formula & symmetry & system & observed & method & remark & result \\
\hline
Tl₂NbIO₆ & R3m & - & - & r²SCAN & doubtful & electron band mass 2.16 m₀ \\
MgZnPoTe & Cc & - & - & HSE & - & calculated electronic band gap 1.9 eV \\
ordered AlP₀.₂Sb₀.₈ & I4̄ & - & - & r²SCAN & without LO-TO splitting & highest-frequency Γ mode without LO–TO splitting 390 1/cm \\
Sc₃PtO & Pm3̄m & - & - & vdW-DF3-opt2 & - & lowest optical-branch frequency at the BZ center (negative for an imaginary mode) 91.03 1/cm \\
AuCd-type MoIr & - & biaxially strained by +2% in the (001) plane & unstrained MoIr (Pmma): band gap = 0 eV (a metal, no gap) & r²SCAN & - & calculated electronic band gap 0.0 eV \\
LiYS2 & P-3m1 & - & - & LDA & without LO-TO splitting & highest-frequency Γ mode without LO–TO splitting 401 1/cm \\
PbLa₂SnO₆ & R3 & - & - & HSE & - & volume per atom 16 Å^3/atom \\
Ag₃NbS₄ & I4̄3m & - & - & PET-OMAD-S (machine-learned potential) & - & volume per atom 18 Å^3/atom \\
K₂MnCl₅Br & I4mm & - & - & r²SCAN & doubtful & directionally averaged hole effective mass (harmonic mean) 1.207 m₀ \\
KLiMg3O4 & Cm & - & - & HISS & - & bulk modulus B_0 85 GPa \\
Sc₂CuGa₃ & P3m1 & - & - & r2SCAN+SOC & - & E_form -0.6 eV atom⁻¹ \\
TiNiCuIn & F4̄3m & - & - & r²SCAN & - & E_form -0.3 eV atom⁻¹ \\
TaNb₂N₃ & P6₃/mmc & - & - & GGA-PBEsol & - & E_form -1.3 eV atom⁻¹ \\
Rb2NaLiSe2 & P-4m2 & - & - & PET-MAD-S 1.6 (machine-learned potential) & - & E_form -1.3 eV atom⁻¹ \\
Al₄P₂AsSb & R3m & at a pressure of 4 GPa & - & PET-OMat-S (machine-learned potential) & - & average κ_L at room temperature 15.53 W/m·K; lattice thermal conductivity κ_⊥ (normal to c) at room temperature 20.57 W/m·K; average lattice thermal conductivity of the isotopically pure crystal at room temperature 15.58 W/m·K \\
KRbGa₂Te₄ & I422 & - & - & HSE & - & volume per atom 34 Å^3/atom \\